DFT results

As measured, NbB2 (P6/mmm) has a resistivity of 32 μΩ cm (AlB2 type, 298 K). PBEsol gives AlB2-type niobium diboride (remark: doubtful) a ρ(300 K) of 8.6 μΩ·cm.
PBEsol gives cubic LuAl3 (Pm-3m) (on the lattice of ScAl3) a ρ(300 K) of 5.6 μΩ·cm.
PBEsol gives perovskite-type YRh3B (Pm-3m) a ρ(300 K) of 20.7 μΩ·cm.
Experimentally, ZrCu (amorphous) has a resistivity of 178 μΩ cm (metallic glass). PBEsol gives ZrCu (P4/nmm) a ρ(300 K) of 16.8 μΩ·cm.